Calculated properties

* orthorhombic La2PdCu (Amm2), (010) facet, 3.9 Å film: vdW-DF-cx E_vac − E_F 1.66 eV
* BaLaAu4, (11-20) film, about 7 Å thick (on the ordered crystal's own axes), with Cu for the outermost Au: r2SCAN E_vac − E_F 3.07 eV
* orthorhombic TiAl2 (Pmmn), (100) facet, 7.7 Å film: r2SCAN E_vac − E_F 3.75 eV
* hexagonal ScAuIn (P63/mmc), (10-10) facet, 12.4 Å film: HISS E_vac − E_F 2.98 eV
* ErMn2Si2 (I4/mmm), (100) surface, 5.7 Å film: PBEsol E_vac − E_F 4.01 eV
* cubic Co4CuSe8 (F-43m), (001) facet, 9.8 Å film: r2SCAN+rVV10 E_vac − E_F 5.56 eV
* tetragonal LaPt2ZnSi (P4/nmm), (100) facet, 4.2 Å film: rev-vdW-DF2 E_vac − E_F 3.77 eV
* Zr2TiSi2 (P4/mbm), (100) surface, 10.2 Å film: LDA E_vac − E_F 3.72 eV
* IrZn8, (100) film, about 8 Å thick ({110} on the underlying cubic axes), with Ag for the outermost Zn: PBEsol E_vac − E_F 4.34 eV
* orthorhombic CoGe (Pnma), (100) facet, 8.0 Å film: HSE06 (remark: doubtful) E_vac − E_F 4.80 eV
* tetragonal Ca3AgIn2 (P4/mmm), (110) facet, 10.5 Å film: PBEsol E_vac − E_F 3.08 eV
* Ir2AuZn3 (P4/mmm), (110) surface, 8.7 Å film: PBEsol E_vac − E_F 5.08 eV
* Ta7Mo, (100) film, about 9 Å thick ({110} on the underlying cubic axes): PBEsol E_vac − E_F 4.79 eV
* trigonal RuCo3 (P-3m1), (10-10) facet, 8.9 Å film: PBEsol E_vac − E_F 4.87 eV
* rhombohedral CoPt2Cu2 (R3m), (11-20) facet, 6.7 Å film: r2SCAN E_vac − E_F 4.67 eV
* TaW4Mo (P21/m), (001) surface, 15.5 Å film: MS-PBEl E_vac − E_F 3.77 eV
* hexagonal Pd6SnSb2 (P-62m), (10-10) facet, 12.9 Å film: MS-PBEl E_vac − E_F 4.48 eV
* tetragonal Ir3PtGa4 (P4/mmm), (110) facet, 8.2 Å film: r2SCAN E_vac − E_F 5.04 eV
* monoclinic Ta6Nb5 (C2/m), (100) facet, 11.7 Å film: r2SCAN E_vac − E_F 3.49 eV
* Fe6Ga (R-3m), (0001) surface, 17.1 Å film: PBEsol E_vac − E_F 4.08 eV
* orthorhombic CrAs2 (Cmc21), (010) facet, 11.3 Å film: LDA E_vac − E_F 4.99 eV
* tetragonal MoPt8 (I4/mmm), (110) facet, 11.8 Å film: r2SCAN E_vac − E_F 5.48 eV
* RuPdZnGa (F-43m), (110) surface, 8.5 Å film: r2SCAN E_vac − E_F 4.70 eV
* tetragonal Ir3ZnGa2 (P4/mmm), (110) facet, 6.4 Å film: r2SCAN+SOC E_vac − E_F 5.05 eV